Simulation summary

r²SCAN run on HfGe3O8 [Immm, orthorhombic] (remark: doubtful: it includes the strain energy of another functional's geometry) finished: energy of mixing ΔE_mix (reference states: GeO2 and HfO2, both in space group P42/mnm) = 74.78 meV per atom